Simulation summary

Q: What does r²SCAN+rVV10 give for C10H18O3 (space group P-1)?
A: The elastic constant (C45) is -1.8 GPa, the elastic constant (C46) is 0.6 GPa and the elastic constant (C56) is -1.2 GPa.

Q: What does DFT (r2SCAN) give for LaFe3Al9 (space group C2/m)?
A: The elastic constant (C11) is 234 GPa, the elastic constant (C12) is 48.7 GPa, the elastic constant (C13) is 43.8 GPa, the elastic constant (C22) is 185 GPa, the elastic constant (C23) is 63.7 GPa and the elastic constant (C33) is 214 GPa.

Q: What does r²SCAN+rVV10 give for MnAs2S4 (space group C2/m)?
A: The elastic constant (C44) is 1.5 GPa, the elastic constant (C55) is 17.3 GPa, the elastic constant (C66) is 34.8 GPa, the elastic constant (C15) is -3.6 GPa, the elastic constant (C25) is 1.3 GPa and the elastic constant (C35) is 1.5 GPa.

Task: estimate the DFT (r2SCAN) result for Zr5Zn4Ga (space group P4/mmm).
Answer: elastic constant (C11) 126 GPa, elastic constant (C12) 108 GPa, elastic constant (C13) 108 GPa, elastic constant (C33) 127 GPa, elastic constant (C44) 72.2 GPa and elastic constant (C66) 70.3 GPa

Q: What does DFT (r2SCAN) give for YPt5Ge2 (space group Immm)?
A: The elastic constant (C11) is 195 GPa, the elastic constant (C12) is 152 GPa, the elastic constant (C13) is 130 GPa, the elastic constant (C22) is 335 GPa, the elastic constant (C23) is 158 GPa and the elastic constant (C33) is 235 GPa.

Q: What does r²SCAN+rVV10 give for As2Te3O11 (space group P-1)?
A: The elastic constant (C44) is 28.4 GPa, the elastic constant (C55) is 24.6 GPa, the elastic constant (C66) is 20.3 GPa, the elastic constant (C14) is 2.9 GPa, the elastic constant (C15) is -13.2 GPa and the elastic constant (C16) is -1.4 GPa.

Q: What does r²SCAN+rVV10 give for SrAu2BiSb (space group P21/m)?
A: The elastic constant (C44) is 25.3 GPa, the elastic constant (C55) is 19.1 GPa, the elastic constant (C66) is 28.9 GPa, the elastic constant (C15) is 0.3 GPa, the elastic constant (C25) is -4.8 GPa and the elastic constant (C35) is 3.5 GPa.

Task: estimate the DFT (r2SCAN) result for Sc4Ir2Zn (space group R-3m).
Answer: elastic constant (C11) 157 GPa, elastic constant (C12) 102 GPa, elastic constant (C13) 94.7 GPa, elastic constant (C33) 165 GPa, elastic constant (C44) 48.0 GPa and elastic constant (C14) 7.9 GPa

Q: What does DFT (r2SCAN) give for Bi3TiTaO9 (space group P21)?
A: The elastic constant (C44) is 49.8 GPa, the elastic constant (C55) is 67.9 GPa, the elastic constant (C66) is 62.7 GPa, the elastic constant (C15) is -3.2 GPa, the elastic constant (C25) is -3.3 GPa and the elastic constant (C35) is 3.1 GPa.

Q: What does DFT (r2SCAN) give for La3Ag4Ga2 (space group C2/m)?
A: The elastic constant (C44) is 19.6 GPa, the elastic constant (C55) is 19.3 GPa, the elastic constant (C66) is 16.8 GPa, the elastic constant (C15) is -15.1 GPa, the elastic constant (C25) is -10.7 GPa and the elastic constant (C35) is -14.6 GPa.

Q: What does DFT (r2SCAN) give for Ca2BiSbO6 (space group R-3)?
A: The elastic constant (C11) is 246 GPa, the elastic constant (C12) is 112 GPa, the elastic constant (C13) is 76.6 GPa, the elastic constant (C33) is 180 GPa, the elastic constant (C44) is 60.1 GPa and the elastic constant (C14) is -10.3 GPa.

Task: estimate the r²SCAN+rVV10 result for SrCaRu (space group C2/m).
Answer: elastic constant (C46) -3.5 GPa

Task: estimate the DFT (r2SCAN) result for SrP5 (space group P21/m).
Answer: elastic constant (C46) -6.0 GPa

Q: What does DFT (r2SCAN) give for Nb5In2Ga (space group I4/mcm)?
A: The elastic constant (C11) is 276 GPa, the elastic constant (C12) is 85.0 GPa, the elastic constant (C13) is 101 GPa, the elastic constant (C33) is 294 GPa, the elastic constant (C44) is 64.1 GPa and the elastic constant (C66) is 86.8 GPa.

Q: What does r²SCAN+U give for inverse trirutile Cr2MoO6?
A: The elastic constant (C11) is 292 GPa, the elastic constant (C12) is 213 GPa, the elastic constant (C13) is 150 GPa, the elastic constant (C33) is 435 GPa, the elastic constant (C44) is 118 GPa and the elastic constant (C66) is 228 GPa.

Q: What does DFT (r2SCAN) give for Y3Ag3Al8 (space group Immm)?
A: The elastic constant (C44) is 71.2 GPa, the elastic constant (C55) is 58.8 GPa and the elastic constant (C66) is 69.4 GPa.